First-principles data

Compound & Space group & Case & Method & Remark & Result \\
\hline
NbNiSi & Pnma, No. 62 & r2SCAN-relaxed structure, b < a < c & HSE06 + Boltzmann transport with a constant mean free path & the same calculation in r2SCAN missed its lab check; a component's sign depends on the scattering that is assumed & ordinary low-field Hall coefficient R$_{H}$ for B ∥ a at 295 K (negative for electrons) -2.12 ×10⁻¹⁰ m³/C; low-field ordinary Hall constant at 295 K for a field applied along the b direction (positive if hole-like) -0.952 ×10⁻¹⁰ m³/C; ordinary weak-field Hall coefficient at 295 K with the field along the c axis (negative for electron-like carriers) -3.20 ×10⁻¹⁰ m³/C; ordinary ⟨R$_{H}$⟩ (295 K, B → 0, orientation average) -2.09 ×10⁻¹⁰ m³/C \\
aqueous species Zn(C$_{2}$H$_{3}$O$_{3}$)(H$_{2}$O)$_{4}$⁺ & - & octahedral, singlet, ligand bound by 1 alcohol OH and 1 carboxyl O, protonated at coordinated alcohol O; ligand, in any protonation state: glycolate & ωB97M-V/SMD//B3LYP-D4 with no outer waters & - & Zn–O(carboxyl) Wiberg bond index 0.15; Wiberg bond order from Zn to the ligand's alcohol OH 0.10; minimum Zn–water Wiberg bond order 0.10; Zn–H₂O Wiberg bond order (highest value) 0.12 \\
perovskite compound LaAlO$_{3}$ & - & (001) layer biaxially strained by 0%, P$\bar{1}$ space group & DFT (LDA) & not checked against measurements; its symmetry isn't settled & strain-induced energy change ΔE from the zero-stress state 0.4 meV per formula unit; ⟨σ$_{∥}$⟩ (tension positive) 0.3 GPa \\
an extra La atom in amorphous Al2SiO5 & - & Fermi level at mid-gap & r2SCAN+rVV10 on r2SCAN geometries & not checked against measurements; a learned potential made the glass & q of the most stable charge state 3 e \\
SiCl$_{4}$ adsorbed on the β-Si$_{3}$N$_{4}$(0001) surface bearing 6.0 Cl and 6.0 NH groups per nm² & - & intact molecule, surface coverage 0.67 nm^-2 & HSE06-D3//r2SCAN+rVV10 & not checked against measurements & E$_{ad}$ (negative values indicate attraction to the surface) -0.41 eV \\
gaseous Ti(C5Me5)(OMe)2⁺ & - & cation of: dimethoxo(pentamethylcyclopentadienyl)titanium & ωB97M-V//ωB97X-D3(BJ) & - & ground-state multiplicity 1 \\
aqueous species Ce(C$_{2}$H$_{3}$O$_{2}$)(H$_{2}$O)$_{7}$²⁺ & - & tricapped trigonal prismatic, doublet, ligand bound by 2 carboxyl O; ligand, in any protonation state: acetate & ωB97M-V/SMD//B3LYP-D4 with 12 explicit outer waters & - & total IAO charge on the outer water molecules 0.44 e \\
gas-phase reaction Ti(SiH3)(NMe2)3 → Ti(SiH3)(NMe2)2 + NMe2 & - & - & ωB97M-V//PBE0-D3(BJ) & not checked against measurements; unsure, as CCSD(T) disagrees & bond dissociation enthalpy at 298 K 339.7 kJ/mol; Δ$_{r}$G (298 K, 1 bar) 273 kJ/mol; Δ$_{r}$G (500 K, 1 bar) 229 kJ/mol; Δ$_{r}$G (700 K, 1 bar) 186 kJ/mol \\
a-SiO$_{2}$ (4.1 OH/nm²) & - & reaction O-H* + AlMe3 → O-AlMe2* + CH4 (AlMe3 = trimethylaluminium) at a full inhibitor layer of (dimethylamino)trimethylsilane (bound by SiMe3(NMe2) + H* → SiC3H9* + C2H7N; 2.8 per nm²), less one molecule per cell,, 10 Pa gas pressure, 1.45 nm² cell & transition-state theory on optB88-vdW//r2SCAN+rVV10 & not checked against measurements; one patch of a glass that a learned potential made; the slab has a lower form; with estimated vibrations & lg(r$_{net}$ / s⁻¹) per site, competing pathways excluded, T = 150 °C 1.9; lg(r$_{net}$ / s⁻¹) per site, competing pathways excluded, T = 250 °C 1.2; lg(r$_{net}$ / s⁻¹) per site, competing pathways excluded, T = 350 °C 0.7 \\
gas-phase dissociation SiF(NMe2)⁺ → SiF + NMe2⁺ & - & - & ωB97M-V//ωB97X-D3(BJ) & not checked against measurements; a ground state's spin is unsure; the ion is taken intact, though it has a lower isomer & 0 K dissociation energy 4.08 eV \\
interstitial hydrogen close to the interface between Al$_{2}$O$_{3}$ and Al$_{0.25}$Ga$_{0.75}$N(0001) & - & z = 5.0 Å into the a-Al$_{2}$O$_{3}$ from interface 1, Al$_{0.25}$Ga$_{0.75}$N Ga face (0001) against amorphous Al$_{2}$O$_{3}$, coordination 1 O (q = +1) and 2 Al (q = -1) & DFT-HSE06 & one site in one model; one charge is only metastable; the H stays a proton, with its electrons on the stack's own atoms; this method missed its lab check & defect level above the Al$_{0.25}$Ga$_{0.75}$N VBM for a change of charge from 0 to +1 with atoms frozen in the initial-state geometry 2.34 eV; E$_{rel}$ (q: 0 → +1, after the vertical transition) 2.37 eV; 1D configuration coordinate offset ΔQ, charge states +1/0 3.3 amu^½ Å \\
gaseous ZrF3 & - & name: zirconium trifluoride & ωB97M-V without VV10//ωB97X-D3(BJ) & not checked against measurements & mean static electronic polarizability ⟨α⟩ 6.65 Å³ \\
amorphous InGaZnO$_{4}$ with a low mass density of 5.24 g cm⁻³ & - & O atom (bonded to 2 In and 1 Ga; 3.00 Å from the defect) at an O vacancy (charge +2; the missing O was bonded to 1 In and 2 Ga; nearest metals Ga at 1.9 Å, Ga at 2.2 Å, In at 2.7 Å, Ga at 3.2 Å and Zn at 3.5 Å) & LAK on r2SCAN geometries & such values missed their lab check; a learned potential made the glass & ¹⁷O quadrupole coupling C_Q (eQV_zz/h) 5.09 MHz \\
aqueous SiH$_{2}$(NH$_{2}$)-NHSiH$_{3}$ + H2O reaction (Si–N cleavage, cluster model of hydrogen-rich nitride or polysilazane) & - & associative mechanism, in pure water, 3 extra water molecules treated explicitly & ωB97M-V/SMD//B3LYP-D4 & this method missed its lab check & free energy of the pre-reaction complex with respect to the isolated reactants at 25 °C 15.5 kJ/mol; ΔG‡(TS1) vs. separated reactants (Si–O formation, 25 °C) 82.6 kJ/mol; relative free energy ΔG of the adduct IM1 at 25 °C (separated reactants taken as zero) -12.5 kJ/mol; G(TS2) − G(separated reactants) for H transfer at 25 °C 29.0 kJ/mol; relative Gibbs energy of the adduct INT2 (25 °C, separated reactants as zero) 23.9 kJ/mol; G$_{rel}$ of the 3rd intermediate (adduct, T = 25 °C, zero at isolated reactants) 1.1 kJ/mol \\
Nb–H bond scission of NbH* to Nb* + H* over the Si termination of NbSi$_{2}$(10$\bar{1}$2) & - & - & harmonic transition-state theory on RPBE//rev-vdW-DF2 & the surface itself rearranges & decadic logarithm of the forward rate coefficient in s⁻¹ at 200 °C 10.3; decadic logarithm of the forward rate coefficient in s⁻¹ at 300 °C 10.8; decadic logarithm of the forward rate coefficient in s⁻¹ at 400 °C 11.1; 300 °C reverse rate constant per site at unit coverages, log10(k/s⁻¹) 9.4 \\
platinum (Pt) & Fm$\bar{3}$m, No. 225 & freestanding nanowire (growth direction [100], diameter 1.25 nm), 32 atoms in one repeat length & RPBE on rescaled PBEsol geometries & not checked against measurements & per-atom excess energy E$_{exc}$ vs. bulk (0 K) 0.542 eV per atom; surface excess energy based on nominal area at 0 K 1.74 J/m^2 \\